At the DFT-r2SCAN level, Y3Pt2Al9 (space group Immm) shows an elastic constant (C11) of 193 GPa, an elastic constant (C12) of 53.9 GPa, an elastic constant (C13) of 54.9 GPa, an elastic constant (C22) of 148 GPa, an elastic constant (C23) of 51.8 GPa and an elastic constant (C33) of 196 GPa.
According to r²SCAN+U, 2H-BaMnO3 (space group P6_3/mmc) has an elastic constant (C11) of 165 GPa, an elastic constant (C12) of 62.8 GPa, an elastic constant (C13) of 28.4 GPa, an elastic constant (C33) of 274 GPa and an elastic constant (C44) of 3.8 GPa.
At the DFT-r2SCAN level, Sc2Ir2O7 (space group Fd-3m) shows an elastic constant (C11) of 390 GPa, an elastic constant (C12) of 148 GPa and an elastic constant (C44) of 86.2 GPa.
According to DFT-r2SCAN, Ru2Zn6Ga (space group C2/m) has an elastic constant (C44) of 101 GPa, an elastic constant (C55) of 65.1 GPa, an elastic constant (C66) of 69.0 GPa, an elastic constant (C15) of 4.2 GPa, an elastic constant (C25) of -5.5 GPa and an elastic constant (C35) of -3.1 GPa.
According to DFT-r2SCAN, ZrMn2Al5 (space group I4/mmm) has an elastic constant (C11) of 210 GPa, an elastic constant (C12) of 36.0 GPa, an elastic constant (C13) of 52.4 GPa, an elastic constant (C33) of 199 GPa, an elastic constant (C44) of 104 GPa and an elastic constant (C66) of 99.0 GPa.
According to DFT-r2SCAN, eta carbide (Fe2C) has an elastic constant (C11) of 349 GPa, an elastic constant (C12) of 179 GPa, an elastic constant (C13) of 177 GPa, an elastic constant (C22) of 377 GPa, an elastic constant (C23) of 153 GPa and an elastic constant (C33) of 397 GPa.
According to DFT-r2SCAN, ordered Hf2In0.5Al0.5 (space group C2/m) has an elastic constant (C11) of 189 GPa, an elastic constant (C12) of 62.4 GPa, an elastic constant (C13) of 66.4 GPa, an elastic constant (C22) of 198 GPa, an elastic constant (C23) of 89.2 GPa and an elastic constant (C33) of 190 GPa.
At the DFT-r2SCAN level, DyNiAl4 (space group Cmcm) shows an elastic constant (C11) of 192 GPa, an elastic constant (C12) of 45.4 GPa, an elastic constant (C13) of 79.0 GPa, an elastic constant (C22) of 202 GPa, an elastic constant (C23) of 58.8 GPa and an elastic constant (C33) of 155 GPa.
According to DFT-r2SCAN, Ti4ZnC2 (space group Cmcm) has an elastic constant (C44) of 81.2 GPa, an elastic constant (C55) of 133 GPa and an elastic constant (C66) of 156 GPa.
According to DFT-r2SCAN, Sc2CrMn3 (space group C2) has an elastic constant (C44) of 44.1 GPa, an elastic constant (C55) of 46.5 GPa, an elastic constant (C66) of 51.6 GPa, an elastic constant (C15) of -0.1 GPa, an elastic constant (C25) of -1.9 GPa and an elastic constant (C35) of 9.1 GPa.
At the DFT-r2SCAN level, KScF4 (space group C2/m) shows an elastic constant (C11) of 40.5 GPa, an elastic constant (C12) of 14.5 GPa, an elastic constant (C13) of 20.0 GPa, an elastic constant (C22) of 158 GPa, an elastic constant (C23) of 25.7 GPa and an elastic constant (C33) of 77.3 GPa.
According to r²SCAN+U, Sr3Ca5Mn3Fe5O24 (space group P1) has an elastic constant (C44) of 90.7 GPa, an elastic constant (C55) of 99.1 GPa, an elastic constant (C66) of 99.8 GPa, an elastic constant (C14) of -12.1 GPa, an elastic constant (C15) of -1.6 GPa and an elastic constant (C16) of 1.6 GPa.
At the DFT-r2SCAN level, Pd6SiAs2 (space group P-62m) shows an elastic constant (C11) of 222 GPa, an elastic constant (C12) of 161 GPa, an elastic constant (C13) of 144 GPa, an elastic constant (C33) of 173 GPa and an elastic constant (C44) of 52.9 GPa.
According to DFT-r2SCAN, PdVS2 (space group P-6m2) has an elastic constant (C11) of 167 GPa, an elastic constant (C12) of 53.2 GPa, an elastic constant (C13) of 68.4 GPa, an elastic constant (C33) of 454 GPa and an elastic constant (C44) of 31.9 GPa.
At the DFT-r2SCAN level, NdPt (space group Pnma) shows an elastic constant (C11) of 124 GPa, an elastic constant (C12) of 87.1 GPa, an elastic constant (C13) of 72.6 GPa, an elastic constant (C22) of 138 GPa, an elastic constant (C23) of 92.6 GPa and an elastic constant (C33) of 151 GPa.
At the DFT-r2SCAN level, Ba(AsF6)F (space group P-1) shows an elastic constant (C11) of 75.0 GPa, an elastic constant (C12) of 17.6 GPa, an elastic constant (C13) of 12.2 GPa, an elastic constant (C22) of 59.8 GPa, an elastic constant (C23) of 22.6 GPa and an elastic constant (C33) of 46.8 GPa.